{"formula": "bixbyite In2O3", "case": "oxygen–titanium complex (O_i–Ti_In), charge 0, spin 1/2, on the In site with 6 O at a mean 2.19 Å, about C1 symmetry, nucleus: O with 1 Ti at 2.10 Å, 3 In at 2.12 to 2.23 Å and 1 O at 2.40 Å, 2.4 Å from the atom with the most spin", "xc": "PBEsol on HSE06 geometries", "remark": "this charge is never the stable one; the sign means little, as η is near 1", "¹⁷O NQCC [MHz]": -0.71}